First-principles data

YInN2 [Pna21]; HSE06, with r2SCAN's spin-orbit correction; calculated band gap in the photodiode: 2.59 eV
beta-TeO3, wavelength: 193, thickness: 2000, diameter: 80, bias: 5, gap: HSE06, bands: semilocal; HSE06, with r2SCAN's spin-orbit correction; calculated band gap in the photodiode: 2.94 eV
ordered Mg0.5Hg0.5Te [I-42d], wavelength: 355, thickness: 2000, diameter: 80, bias: 5, gap: HSE06, bands: hse06; HSE06, with r2SCAN's spin-orbit correction; calculated band gap in the photodiode: 1.31 eV
Ca4Bi6O13 [Amm2]; HSE06, with r2SCAN's spin-orbit correction; calculated band gap in the photodiode: 2.78 eV
Y2ScN3 [P-3m1], wavelength: 355, thickness: 2000, diameter: 80, bias: 5, gap: HSE06, bands: semilocal, permittivity: 33; HSE06, with r2SCAN's spin-orbit correction (remark: with an input set by hand); calculated band gap in the photodiode: 0.97 eV
AlVO4 [P-1]; HSE06, without spin-orbit coupling; calculated band gap in the photodiode: 4.72 eV
Ca5Au2N4 [P4/ncc]; HSE06, with r2SCAN's spin-orbit correction; calculated band gap in the photodiode: 1.07 eV
OsSbS [P21/c]; HSE06, with r2SCAN's spin-orbit correction; calculated band gap in the photodiode: 1.86 eV